Calculated properties

orthorhombic Ba6SbSe4 (Cmcm, #63) by r2SCAN+rVV10 -> electronic DOS at the Fermi energy 0.12 per eV per atom
LaRh3Sb (Cmcm) by r²SCAN -> electronic DOS at the Fermi energy 0.61 per eV per atom
tetragonal V5Mn4Ru (P4/mmm, #123) by r²SCAN -> electronic DOS at the Fermi energy 0.63 per eV per atom
monoclinic Ca2Rh2In (C2/c, #15) by r²SCAN -> electronic DOS at the Fermi energy 0.43 per eV per atom
tetragonal La4CuAl3 (P4/mmm, #123) by r²SCAN -> electronic DOS at the Fermi energy 0.61 per eV per atom
hexagonal CoTe2 (P6_3mc, #186) by r2SCAN+rVV10 -> electronic DOS at the Fermi energy 0.44 per eV per atom
cubic Mg3Ni2Si (Fd-3m, #227) by r²SCAN -> electronic DOS at the Fermi energy 0.42 per eV per atom
tetragonal CaAg4Al4 (I4/m, #87) by r²SCAN -> electronic DOS at the Fermi energy 0.18 per eV per atom
hexagonal LaCo3Zn2 (P6/mmm, #191) by r²SCAN -> electronic DOS at the Fermi energy 0.41 per eV per atom
orthorhombic Sr2Pt3 (Cmce, #64) by r²SCAN -> electronic DOS at the Fermi energy 0.26 per eV per atom
LuAgPb (P-62m) by r²SCAN -> electronic DOS at the Fermi energy 0.12 per eV per atom
hexagonal BaCu3Te3 (P6_3/m, #176) by r2SCAN+rVV10 -> electronic DOS at the Fermi energy 0.50 per eV per atom